Computed values

| Formula | Space group | Case | Theory | Calculated band gap [eV] |
|---|---|---|---|---|
| MgRhZn | I4/mmm | (001) surface, 20.4 Å film | HSE06 | 0.00 |
| Nb6CP2 | C2/m, No. 12 | (110) surface plane, 6.3 Å thick film | HSE06 | 0.00 |
| Pd2Ni | C2/m, No. 12 | - | LDA | 0.00 |
| YAlCO | P63mc, No. 186 | (11-20) surface plane, 6.9 Å thick film | HSE06 | 2.30 |
| Hf6VSb2 | P-62m, No. 189 | - | OFR2 | 0.00 |
| ErIr2Si2 | I4/mmm, No. 139 | (100) surface plane, 4.0 Å thick film | HSE06 | 0.00 |
| GdTlSe2 | R-3m, No. 166 | (11-20) surface plane, 4.1 Å thick film | HSE06 | 2.75 |
| CoSe2 | - | (001)-oriented film, approximately 10 Å thick | HSE06 | 0.00 |
| BaZnAl3 | - | (100) film, about 13 Å thick | HSE06 | 0.00 |
| L12 Fe3Ni | - | (111) surface plane, 8.0 Å thick film | PBEsol | 0.00 |
| NbFeNi2 | I4/mmm, No. 139 | (100) surface plane, 7.2 Å thick film | r2SCAN | 0.00 |
| YNbSi | P4/nmm, No. 129 | (001) surface plane, 15.4 Å thick film | HSE06 | 0.00 |